| formula | system | theory | remark | initial length of the Si–O bond to the surface [angstrom] | intra-group Si-O bond length in the unkicked structure [angstrom] | pre-kick mean Si-F bond length in the group [angstrom] | intra-group O-H bond length in the unkicked structure [angstrom] | total Bader charge of the group before recoil [e] | Bader charge on the kicked Si atom before the kick [e] |
|---|---|---|---|---|---|---|---|---|---|
| reconstructed amorphous SiO2 with OH, plus 4.1 HF per nm² | recoil ejection of SiF2(OH) from the surface, kick along the outward normal to the group SiF2(OH) as a whole, which has 1 Si-O bond to the surface and whose Si lies 2.76 Å below the highest atom, 1.45 nm² cell at 0 K | DFT-r2SCAN | a learned potential made the glass | 1.60 | 1.62 | 1.58 | 1.00 | 0.78 | 3.25 |